DFT results

formula & symmetry & method & highest vibration at Γ, with the longitudinal shift [cm⁻¹] \\
\hline
NiV2O6 & P-1, No. 2 & r2SCAN+U, with HSE06's ε∞ & 1038 \\